{"formula": "monoclinic ordered In0.25Ga0.25Al0.5Sb0.75As0.25", "sg": "Cm, No. 8", "xc": "BEEF-vdW", "bulk modulus [GPa]": 46}
{"formula": "cubic ScAgZn2", "sg": "Fm-3m, No. 225", "xc": "GGA-PBEsol", "phonon-limited resistivity at 300 K [μΩ cm]": 21}
{"formula": "trigonal ordered In0.5Al0.5P0.25Sb0.75", "sg": "P3m1, No. 156", "xc": "CAM-B3LYP", "calculated band gap [eV]": 2.5}
{"formula": "rhombohedral PbMgS2", "sg": "R-3m, No. 166", "xc": "HSE", "volume [Å³/atom]": 22}
{"formula": "tetragonal ordered CaSe0.8Te0.2", "sg": "I4/m, No. 87", "case": "(001) in-plane biaxial strain of -1%", "xc": "GGA-PBEsol", "calculated smallest direct gap [eV]": 2.232}
{"formula": "KCaBiI6", "sg": "P312", "xc": "r2SCAN+D3(BJ)-ATM", "mean electronic relative permittivity": 3.851, "long-wavelength refractive index (mean over directions)": 1.962, "birefringence (extraordinary less ordinary index)": -0.130}
{"formula": "TaAs", "sg": "I41md", "xc": "PET-OMat-S (machine-learned potential)", "energy of formation [eV/atom]": -0.5}
{"formula": "N4I3BrCl4", "sg": "P-1", "xc": "rVV10", "remark": "doubtful", "hole mass (harmonic mean over directions) [m_e]": 1.145}
{"formula": "monoclinic Ba3NF3", "sg": "P21/m, No. 11", "xc": "GGA-PBEsol", "hole mass (harmonic mean over directions) [m_e]": 2.725, "shear modulus (Hill average) [GPa]": 20.73, "Young's modulus (Hill average) [GPa]": 54.18, "Poisson's ratio (Hill average)": 0.306, "longitudinal speed of sound in a polycrystal [km/s]": 3.792}
{"formula": "trigonal TiTaCSe2", "sg": "P3m1, No. 156", "xc": "rVV10", "energy of formation [eV/atom]": -0.8}
{"formula": "rhombohedral CGe2Si5", "sg": "R3m, No. 160", "xc": "GGA-PBEsol", "density of states within about 0.2 eV of the Fermi level [states/eV per atom]": 0.112}
{"formula": "tetragonal AgCd2AlS4", "sg": "I-42m, No. 121", "xc": "r²SCAN", "energy of formation [eV/atom]": -0.9}